Simulation summary

B2Co2Y (space group I4/mmm); r2SCAN+rVV10; computed band gap 0.00 eV